Calculated properties

When Mg₂InNbO₆ in No. 146 is calculated with r²SCAN, the principal EFG component V_zz at the In site is 7.03 ×10²¹ V/m², the η_Q(In) is 0.00, the magnitude of the In quadrupole coupling constant is 131 MHz, the maximum indium nuclear quadrupole resonance (NQR) frequency is 21.9 MHz, the principal EFG component V_zz at the Nb site is 4.24 ×10²¹ V/m² and the η_Q(Nb) is 0.00.
When Tl₂MnCrF₆ in No. 139 is calculated with r2SCAN+U, the principal EFG component V_zz at the Tl site is 3.49 ×10²¹ V/m², the η_Q(Tl) is 0.00, the principal EFG component V_zz at the Mn site is -3.26 ×10²¹ V/m², the η_Q(Mn) is 0.00, the magnitude of the Mn quadrupole coupling constant is 26.0 MHz and the maximum manganese nuclear quadrupole resonance (NQR) frequency is 7.81 MHz.
When TiCu₉In₂ in No. 166 is calculated with r²SCAN, the principal EFG component V_zz at the Ti site is 1.68 ×10²¹ V/m², the η_Q(Ti) is 0.31, the magnitude of the Ti quadrupole coupling constant is 10.0 MHz, the maximum titanium nuclear quadrupole resonance (NQR) frequency is 2.12 MHz, the principal EFG component V_zz at the In site is 1.06 ×10²¹ V/m² and the η_Q(In) is 0.08.
We ran r2SCAN+U on Sr₅Cr₃O₁₂F in No. 173 and found that its principal EFG component V_zz at the Cr site is 9.05 ×10²¹ V/m², its η_Q(Cr) is 0.45, its magnitude of the Cr quadrupole coupling constant is 32.8 MHz, its maximum chromium nuclear quadrupole resonance (NQR) frequency is 17.0 MHz, its principal EFG component V_zz at the F site is -0.91 ×10²¹ V/m² and its η_Q(F) is 0.00.